First-principles data

Q: What does r2SCAN+rVV10 give for ScPtSb(100) (F-43m) covered by magnesium oxide (100) (Fm-3m)?
A: The work of separation is 0.599 J/m², the shortest distance across is 2.29 Å and the interface dipole is -0.956 eV.

Q: What does r2SCAN+rVV10 give for Rh(111) on Ga2O3(01−12) (corundum structure) (remark: this method failed a lab check: a work of adhesion's change between two substrates)?
A: The work of separation is 1.89 J/m², the work of adhesion (at most twice the metal's surface energy) is 1.89 J/m² and the contact angle is 107 degrees.

Q: What does r2SCAN+rVV10 give for TiAlN<sub>2</sub>(110) (P4/mmm) [rock salt (100)] covered by tin(110) (I4<sub>1</sub>/amd), lattice match 3?
A: The work of separation is 1.05 J/m², the shortest distance across is 2.80 Å and the contact potential is 2.12 eV.

Task: estimate the r2SCAN+rVV10 result for Mg(0001) on SrHfO3(001) (orthorhombic perovskite structure) (remark: this method failed a lab check: a work of adhesion's change between two substrates).
Answer: work of separation 0.980 J/m², work of adhesion (at most twice the metal's surface energy) 0.978 J/m² and contact angle 61.7 degrees

Task: estimate the r2SCAN+rVV10 result for argon(111) (Fm-3m) covered by tin diselenide (0001) (P-3m1).
Answer: work of separation 0.150 J/m², shortest distance across 4.09 Å and interface dipole 0.0772 eV

Task: estimate the r2SCAN+rVV10 result for Fm-3m PbS(110) on I-42d CuGaSe2(101).
Answer: work of separation 0.653 J/m², shortest distance across 2.28 Å and interface dipole -1.08 eV

Q: What does r2SCAN+rVV10 give for cobalt aluminate (100) (Fd-3m) covered by PrSF(001) (P4/nmm)?
A: The work of separation is 2.23 J/m², the shortest distance across is 2.25 Å and the interface dipole is -1.19 eV.

Task: estimate the r2SCAN+rVV10 result for potassium oxide (110) (Fm-3m) covered by zirconium disulfide (0001) (P-3m1).
Answer: work of separation 0.624 J/m², shortest distance across 3.09 Å and interface dipole 2.94 eV

Task: estimate the r2SCAN+rVV10 result for hafnium trisulfide (001) (P2<sub>1</sub>/m) covered by cesium tellurium chloride (110) (Fm-3m).
Answer: work of separation 0.166 J/m², shortest distance across 3.50 Å and interface dipole 0.0616 eV

Q: What does r2SCAN+rVV10 give for P-3m1 La2O3(0001) on R-3m CsICl2(10-11)?
A: The work of separation is 0.540 J/m², the shortest distance across is 1.99 Å and the interface dipole is -1.53 eV.

Task: estimate the r2SCAN+rVV10 result for P-3m1 NiTe2(0001) on Fm-3m Pt(111).
Answer: work of separation 2.20 J/m², shortest distance across 2.56 Å and contact potential -1.17 eV

Task: estimate the r2SCAN+rVV10 result for I4/mmm TiAl3(112) on Fd-3m La2Hf2O7(110) (remark: this method failed a lab check: work of separation).
Answer: work of separation 0.845 J/m²

Q: What does r2SCAN+rVV10 give for the antifluorite-structured sodium oxide (111)/copper(111) interface (remark: this method failed a lab check: a work of adhesion's change between two substrates)?
A: The work of separation is 0.590 J/m², the work of adhesion (at most twice the metal's surface energy) is 0.588 J/m² and the contact angle is 133 degrees.

Q: What does r2SCAN+rVV10 give for gallium nitride (100) (F-43m) covered by nickel monoboride (010) (Cmcm) (remark: this method failed a lab check: work of separation)?
A: The work of separation is 3.65 J/m².

Q: What does r2SCAN+rVV10 give for P31c Si3N4(10-10) on Pnma CaSnO3(001)?
A: The work of separation is 4.14 J/m², the shortest distance across is 1.66 Å and the interface dipole is 4.26 eV.

Q: What does r2SCAN+rVV10 give for copper(110) (Fm-3m) covered by Nb<sub>5</sub>Te<sub>4</sub>(110) (I4/m)?
A: The work of separation is 1.49 J/m², the shortest distance across is 2.40 Å and the contact potential is -0.657 eV.

Q: What does r2SCAN+rVV10 give for zinc selenide (100) (F-43m) covered by Ni<sub>3</sub>Sn<sub>4</sub>(001) (C2/m) (remark: this method failed a lab check: work of separation)?
A: The work of separation is 0.839 J/m².

Q: What does r2SCAN+rVV10 give for magnesium(10-10) (P6<sub>3</sub>/mmc) covered by zirconium dodecaboride (110) (Fm-3m), lattice match 2?
A: The work of separation is 2.53 J/m², the shortest distance across is 2.25 Å and the contact potential is 1.57 eV.

Q: What does r2SCAN+rVV10 give for NiAl(110) on YF3(010) (β-YF3 structure) (remark: this method failed a lab check: a work of adhesion's change between two substrates)?
A: The work of separation is 0.360 J/m², the work of adhesion (at most twice the metal's surface energy) is 0.356 J/m² and the contact angle is 145 degrees.

Q: What does r2SCAN+rVV10 give for bismuth ferrite (11-20) (R3c) covered by barium titanate (110) (P4mm)?
A: The work of separation is 2.63 J/m², the shortest distance across is 1.93 Å and the interface dipole is -0.835 eV.

Task: estimate the r2SCAN+rVV10 result for tribarium silicate (112) (I4/mcm) covered by dinickel germanide (001) (Pnma) (remark: this method failed a lab check: work of separation).
Answer: work of separation 0.898 J/m²

Task: estimate the r2SCAN+rVV10 result for calcium hydride bromide (001) (P4/nmm) covered by bismuth tetratitanate (100) (C2/c).
Answer: work of separation 0.131 J/m², shortest distance across 3.43 Å and interface dipole 0.234 eV

Q: What does r2SCAN+rVV10 give for Ba<sub>2</sub>ZrS<sub>4</sub>(001) (I4/mmm) covered by titanium nitride (100) (Fm-3m) (remark: this method failed a lab check: work of separation)?
A: The work of separation is 0.746 J/m².

Task: estimate the r2SCAN+rVV10 result for YGa<sub>2</sub>(10-11) (P6/mmm) covered by cobalt monoboride (110) (Pnma).
Answer: work of separation 3.20 J/m², shortest distance across 2.18 Å and contact potential 1.04 eV

Task: estimate the r2SCAN+rVV10 result for Bi<sub>2</sub>MoO<sub>6</sub>(100) (Pca2<sub>1</sub>) covered by Sb<sub>2</sub>Te(0001) (P-3m1) (remark: this method failed a lab check: work of separation).
Answer: work of separation 0.346 J/m²

Task: estimate the r2SCAN+rVV10 result for titanium disilicide (010) (Cmcm) covered by yttrium dihydride (110) (Fm-3m).
Answer: work of separation 2.45 J/m², shortest distance across 1.98 Å and contact potential -1.97 eV

Q: What does r2SCAN+rVV10 give for barium antimonate (10-11) (P-31m) covered by Ti<sub>4</sub>O<sub>5</sub>(101) (I4/m) (remark: this method failed a lab check: work of separation)?
A: The work of separation is 4.13 J/m².

Task: estimate the r2SCAN+rVV10 result for molybdenum diselenide (0001) (P6<sub>3</sub>/mmc) covered by sodium yttrium sulfide (10-14) (R-3m).
Answer: work of separation 0.329 J/m², shortest distance across 3.52 Å and interface dipole -0.0650 eV

Q: What does r2SCAN+rVV10 give for copper(100) (Fm-3m) covered by zirconium monotelluride (10-10) (P-6m2), lattice match 4?
A: The work of separation is 1.22 J/m², the shortest distance across is 2.49 Å and the contact potential is 0.00485 eV.

Task: estimate the r2SCAN+rVV10 result for Ba<sub>2</sub>ZrS<sub>4</sub>(001) (I4/mmm) covered by palladium(100) (Fm-3m) (remark: this method failed a lab check: work of separation).
Answer: work of separation 1.69 J/m²

Q: What does r2SCAN+rVV10 give for the TaRuTe<sub>4</sub> bilayer (remark: this method failed a lab check: work of separation)?
A: The work of separation is 0.355 J/m².

Task: estimate the r2SCAN+rVV10 result for P312 SrGeTeO6(11-20) on P-3m1 CaMg2N2(0001), fit 2.
Answer: work of separation 1.56 J/m², shortest distance across 1.91 Å and interface dipole 2.67 eV